Calculated properties

Calculations on the reaction SiH3Cl(g) → SiH2Cl* + H* (dissociative adsorption; SiH2Cl goes to the Si rest atom and H to the Si adatom) at an adatom and the nearest rest atom (bare Si and bare Si) on clean Si(111)-2×2 with adatoms (simulation box cross-sectional area: 1.54 nm2) with r²SCAN+rVV10 (remark: its k-points omit Γ, so the gap may be too wide) yield a highest occupied level of the slab relative to the vacuum level before the reaction of -5.12 eV and a lowest unoccupied energy level of the starting slab with respect to vacuum of -4.34 eV. Calculations on the transition state for C diffusion into W(110) (C coverage 1.8 atoms/nm², between the most stable surface site and the most stable subsurface site up to 2.15 Å deep) with rev-vdW-DF2 yield a lower of the two C vibrational frequencies perpendicular to the path (host atoms fixed) of 605 cm-1 and a C local vibrational mode (LVM) frequency, higher of two normal to the migration path, host frozen of 695 cm-1. Calculations on glide on (110) with slip vector 1/2[1-11] in cubic Mo in Im-3m, No. 229 (2% biaxial compressive strain in the plane) with RPBE on r²SCAN geometries (remark: not checked against measurements) yield an unstable stacking fault energy γ<sub>usf</sub> with relaxation only normal to the slip plane of 1310 mJ/m². Calculations on an MFM capacitor at V = 0 (film: Pca21 Hf<sub>0.5</sub>Zr<sub>0.5</sub>O<sub>2</sub> (001), both electrodes: NbN (111) with Nb termination) (8 cation planes thick, ordered alloy, rock-salt NbN strained to fit the film, abrupt single-domain model, polarization counted from cubic fluorite, planes counted from the interface that the polarization points away from) with r²SCAN+rVV10 (remark: not checked against measurements; an electrode reconstructed) yield a mean cation Bader charge q<sub>Bader</sub> in cation plane 1 of 2.28 e, a mean cation Bader charge q<sub>Bader</sub> in cation plane 2 of 2.66 e, a mean cation Bader charge q<sub>Bader</sub> in cation plane 3 of 2.67 e, a mean cation Bader charge q<sub>Bader</sub> in cation plane 4 of 2.67 e, a mean cation Bader charge q<sub>Bader</sub> in cation plane 5 of 2.67 e and a mean cation Bader charge q<sub>Bader</sub> in cation plane 6 of 2.66 e. With rev-vdW-DF2, we obtain for a fully strained (unrelaxed in-plane) epitaxial Co layer on Fe(110) (remark: the same calculation in r2SCAN+rVV10 missed its lab check on wetting) a layer 1 addition energy per atom, relative to the equilibrium bulk metal (negative: wets) of -0.08 eV, a change in surface free energy from the first ML at 0 K, with the metal chemical potential set to the bulk metal of -0.23 J m-2, an adsorption energy per atom of the first monolayer, free-atom reference (positive = exothermic) of 5.25 eV and an energy per atom for the first ML to go subsurface, under the outermost substrate layer of 0.07 eV. With DFT-PBEsol, we obtain for polar orthorhombic (Pca21) ZrO2 with Sr on 3.12% of the cation sites and compensating vacancies on 1.56% of the O sites ((001) film at -3% biaxial strain, one quasi-random Zr31SrO63 cell) (remark: not checked against measurements) an a-axis lattice constant of 5.109 Å, a lattice constant b of 4.904 Å and a lattice constant c of 5.204 Å. Calculations on a surface Al atom (bonded to 3 O and F, and to C of the adsorbate; 1.4 Å below the adsorbate-free surface's top heavy atom) beside reacted GaMe3 (split into C2H6Ga (on F) and CH3 (on Al)) on amorphous Al2O3 with 7.2 F per nm² (coverage 0.90 per nm²) with HSE06 ΔSCF on r²SCAN+rVV10 geometries (remark: its lab check passed, but had no case like this; one small patch, and a learned potential made the glass; the surface is metastable, as it has a lower form; other products may be lower) yield an Al 2p3/2 CLS relative to the substrate component of -0.20 eV. Calculations on the gas-phase dissociative electron attachment e⁻ + SiMe3(dmae) → SiMe3⁻ + dmae (dmae: 2-dimethylaminoethoxo) with r²SCAN-D4//ωB97X-D3(BJ) (remark: not checked against measurements) yield a 0 K thermochemical limit for the reaction of 3.81 eV. With HSE06 ΔSCF on r²SCAN geometries, we obtain for an O atom (of a hydroxyl; neighbours In at 2.08 Å (which has 5 O), In at 2.19 Å (6 O); H at 0.970 Å; 0.97 Å from the defect) at interstitial H (charge +1; as a hydroxyl; nearest metals In at 2.6 Å, In at 2.6 Å, Ga at 2.8 Å, In at 2.8 Å and In at 3.2 Å) in amorphous indium-gallium oxide (3:1 In:Ga) (remark: a learned potential made the glass; includes a lasting rearrangement of the glass; without the cell's charged background, about 0.2 eV higher per unit of positive charge) an O 1s core-level binding energy shift relative to the O average in the defect-free film of 1.65 eV. With DFT (r2SCAN), we obtain for an O atom (bonded to 1 Ga and 3 Zn; 3.79 Å from the defect) at an O vacancy holding one H (charge -1; as H on metal; the missing O was bonded to 2 In and 1 Zn; nearest metals In at 1.8 Å, In at 1.8 Å, Zn at 2.0 Å, Ga at 3.0 Å and Ga at 3.4 Å) in melt-quenched amorphous InGaZnO<sub>4</sub> (quench rate 3 K/ps) (remark: such values missed their lab check; a learned potential made the glass; metals trap two of the electrons, and in HSE06 such forms are almost never as stable as charge +1) a C_Q (e²qQ/h) of ¹⁷O of -3.90 MHz and an asymmetry parameter η of the electric field gradient tensor of 0.37. With r²SCAN+rVV10, we obtain for a neutral Pb atom on Si's site in chlorine-covered silicon (001) 2×1 surface (slab model with a 2.36 nm² lateral cell) (remark: this method missed its lab check) an E(top layer) − E(layer 9) of -0.06 eV, an E<sub>seg</sub>, 9th → 2nd layer (negative if favorable) of -0.22 eV, a layer-9-to-layer-3 segregation energy, inter-row position, negative values favour segregation of -0.26 eV, an E<sub>seg</sub>(9→3), site below a dimer row, negative = favourable of 0.02 eV, an E<sub>seg</sub>, 9th → 4th layer, between dimer rows (negative if favorable) of -0.24 eV and a layer-9-to-layer-4 segregation energy, beneath-dimer-row position, negative values favour segregation of 0.16 eV. With DFT-PBEsol, we obtain for B substituting for Si at the coincidence interface of tetragonal MoSi2(110) with β-Si3N4(0001) (one solute atom per 0.53 nm², matched at 3:1 surface cells, rotated by 29.9°, Si3N4 strained by 3.1% and 2.8%) (remark: not checked against measurements; an idealized interface, with no sites tried inside the Si3N4; the solute relaxes over 1 Å off that site) a lowest segregation energy, referenced to a substitutional site in bulk MoSi<sub>2</sub> (negative values favour segregation) of -0.59 eV. Calculations on interstitial H in amorphous In-Zn oxide (In:Zn = 1:3) (153-atom sample no. 3) with r²SCAN + transition-state theory (remark: a learned potential made the glass; the activation energy is too high, to judge by measurements) yield a log₁₀(D / cm² s⁻¹) in charge state +1 at 100 °C of -20.3, a log₁₀(D / cm² s⁻¹) in charge state +1 at 200 °C of -16.2, a log₁₀(D / cm² s⁻¹) in charge state +1 at 300 °C of -13.5 and a log₁₀(D / cm² s⁻¹) in charge state +1 at 400 °C of -11.6. With optB88-vdW//rev-vdW-DF2, we obtain for Ir(CH<sub>3</sub>C(O)CC(CH<sub>3</sub>)O)* on Ir(111) (remark: the same calculation in rev-vdW-DF2 missed its lab check) a formation energy relative to Ir(s), CH<sub>4</sub>(g), H<sub>2</sub>O(g) and H<sub>2</sub>(g) of 5.67 eV. With PBEsol ΔSCF on r²SCAN geometries, we obtain for an arsenic-on-aluminum substitution in wurtzite AlN in P6<sub>3</sub>mc, No. 186 (charge -2, atom: As with 3 N at 2.02 to 2.50 Å, part of the defect) (remark: such values missed their lab check) an As 3d BE shift referenced to the arsenic-on-aluminum defect with charge +2 of -5.39 eV. With HSE06 (relaxed in HSE06), we obtain for interstitial F in a non-crystalline In-Ga-Zn mixed oxide (In:Ga:Zn = 2:1:1 by moles of metal) (fluoride site at q = -1, F–In bond lengths 2.21 and 2.25 Å, Fermi level at the CBM, referenced to ½F<sub>2</sub>) (remark: a learned potential made the glass; not checked against measurements; one site in one model; includes a lasting rearrangement of the glass) a charged-state formation energy (q = -1) of -2.99 eV. Calculations on the tetragonal (P42/nmc) phase of Hf<sub>0.5</sub>Zr<sub>0.5</sub>O<sub>2</sub> with cation-site Y on 3.12% of cation sites and anion-site H on 1.56% of anion sites (stress-free, Zr<sub>16</sub>Hf<sub>15</sub>YO<sub>63</sub>H SQS supercell, one configuration) with hybrid DFT (HSE06) (remark: not checked against measurements) yield a calculated bandgap (counting any defect levels) of 5.7 eV. With HSE06 on r²SCAN geometries, we obtain for an In atom (neighbours O at 2.07, 2.08, 2.09, 2.10 and 2.29 Å; nearest metal Ga at 3.05 Å; 6.28 Å from the defect) at an O vacancy holding one H (charge 0; as H on metal; the missing O was bonded to 1 In, 1 Ga and 2 Zn; nearest metals Zn at 1.7 Å, Zn at 1.9 Å, Ga at 2.2 Å, In at 2.4 Å and Ga at 3.5 Å) in amorphous oxide with a metal composition of In:Ga:Zn = 1:4:1 (remark: a learned potential made the glass; this form is never the stable one in HSE06) a s-projected atomic spin population (PAW sphere) of 0.003 electrons, an α minus β p-electron population in the atom's PAW sphere of 0.002 electrons and a d-orbital spin population in the atom's PAW sphere of 0.001 electrons. Calculations on gaseous dmap⁺ (singlet, rearranged, cation of: 1-dimethylamino-2-propoxyl radical) with ωB97X-D3(BJ) yield a ZPE of 4.725 eV. Calculations on AlCl3 adsorbed on NH2/NH3-terminated GaN(0001), 3 NH2 and 1 NH3 per 4 top Ga atoms (undissociated, 0.95 molecules/nm²) with RPA+rSE@PBEsol//r²SCAN+rVV10 (remark: not checked against measurements; the slab has an unscreened polarization field; counts from the monomer, though the vapour can be largely dimers) yield a ΔE<sub>ads</sub> (negative means binding) of -1.76 eV. With hybrid DFT (HSE06), we obtain for a silver interstitial in tetragonal ZrO<sub>2</sub> (remark: a lower state may be missing; a further charge may be stable; this method missed its lab check) a maximum stable charge state of 4 e and a lowest stable defect charge state of -1 e. With DFT (LDA), we obtain for vacancy-compensated Gd-doped Pca2₁ ZrO<sub>2</sub>, Gd on 6.25% of cation sites and vacancies on 1.56% of O sites (one Zr<sub>30</sub>Gd<sub>2</sub>O<sub>63</sub> quasi-random supercell as a single-domain (111) film, equibiaxial strain of +2%, Voigt axes set with 1 on the long axis and 3 on the polarization vector counted from the fluorite structure) (remark: not checked against measurements; functionals disagree widely) a piezoelectric charge constant d<sub>33</sub>,f of a clamped film, perpendicular to the film plane of 7.03 pm/V. With HSE06 at r²SCAN's lattice, we obtain for a complex of a sodium-on-zinc substitution and a hydrogen interstitial in wurtzite ZnO in P6<sub>3</sub>mc, No. 186 (charge 0, Cs symmetry, local vibrational mode: the 3rd highest of 4, a bend or wag of H across its bond to O) a harmonic vibrational frequency of 848 cm-1. With ωB97M(2) with measured sublimation enthalpies, we obtain for the reaction Rh(hfac)(CO)2(g) + 4 H2(g) → Rh(s) + 3/2 CF3CHO(g) + 5/2 CO(g) + 3/2 CH4(g) + 3/2 HF(g) (hfac: hexafluoroacetylacetonate) (remark: the same calculation in ωB97M-V missed its lab check) a ΔH<sub>r</sub> at 298 K of -0.78 eV. Calculations on the gas-phase reaction MoO2Br2 + HOSiH2OSiH2OH → MoO2(OSiH2OSiH2OH)Br + HBr (second reactant: a molecular model of a pair of neighbouring silanols; surface modeled: silica) with ωB97X-D3(BJ) yield an interatomic distance R(H-Br) of the newly created bond in the second product of 1.42 Å and a Mayer bond index for the H-Br bond formed in the second product of 0.99. Calculations on gaseous Si(NMe2)(OMe)2 (name: (dimethylamido)dimethoxosilicon) with ωB97M-V//ωB97X-D3(BJ) yield a root-mean-square radius of the orbital emptied on vertical ionisation of 1.8 Å. With ωB97M-V/SMD//B3LYP-D4 with 12 explicit outer waters, we obtain for the solution equilibrium HNO<sub>3</sub> ⇄ NO<sub>3</sub>⁻ + H⁺ (solvent: water) (ligand, in any protonation state: nitrate) (remark: the method's mean absolute error on like measurements is 1.1 log units; a structure keeps a stray imaginary mode; a species often fell apart among outer waters) a negative base-10 logarithm of the acid dissociation constant at 25 °C of -3.4 and a ΔG°_rxn(25 °C) of -19.5 kJ/mol. With rev-vdW-DF2, we obtain for Al(C2H5)3 adsorbed on Al/Ni-terminated NiAl(110) precovered with 5.3 C2H5 per nm² (0.94 nm² cell) (remark: the layer rearranges into a lower form than its reference; an adsorbed state may be short-lived) a longest Al–C bond in the adsorbed species of 1.99 Å and a r(C–C) within the adsorbate of 1.54 Å. Calculations on SiH* on Ru/Si-terminated RuSi(110) (CsCl-type) (slab area 0.97 × 10⁻¹⁴ cm² per cell) with rev-vdW-DF2 (remark: at best metastable in rev-vdW-DF2) yield a surface work function at 9.3 adsorbates/nm² of 4.50 eV and a Δq<sub>Bader</sub> per adsorbate (mean, negative for electron gain) at 9.3 nm⁻² of 0.19 e. Calculations on an ordered monolayer of the phosphonic acid C2H7O3P (R-PO(OH)2 → RPO3H* + ½ H2, R = ethyl) on unmodified copper (111) (packing density 4.55 molecules/nm², 1 per supercell) with rev-vdW-DF2 (remark: this kind of calculation missed its lab check) yield a ML thickness (top atom of uncoated substrate to top atom of film, leaving out H) of 5.5 Å. Calculations on the reaction O-H* + Hf(OiPr)4 → O-Hf(OiPr)3* + iPrOH (Hf(OiPr)4 = tetraisopropoxohafnium) on β-Si3N4(0001) with 6.0 OH and 6.0 NH per nm² (1.50 nm² cell, gas at 10 Pa) with transition-state theory on r²SCAN+rVV10 (remark: this method missed its lab check on sticking probabilities; the slab has a lower form) yield a log10(r<sub>net</sub> / s⁻¹) per site at 150 °C, competing reactions neglected of 4.1, a log10(r<sub>net</sub> / s⁻¹) per site at 250 °C, competing reactions neglected of 4.1, a log10(r<sub>net</sub> / s⁻¹) per site at 350 °C, competing reactions neglected of 4.0 and a log10(r<sub>net</sub> / s⁻¹) per site at 450 °C, competing reactions neglected of 3.8. With scalar-relativistic LDA, we obtain for a neutral Cl atom interacting with a neutral Ti atom in vacuum (lowest electronic state found, relative to the separated-atom limit) (remark: not checked against measurements) an energy relative to the separated atoms at R = 0.2 Å of 7272.5 eV, an energy relative to the separated atoms at R = 0.25 Å of 4674.5 eV, an energy relative to the separated atoms at R = 0.3 Å of 3097.0 eV, an energy relative to the separated atoms at R = 0.35 Å of 2111.3 eV, an energy relative to the separated atoms at R = 0.4 Å of 1494.2 eV and an energy relative to the separated atoms at R = 0.45 Å of 1090.9 eV.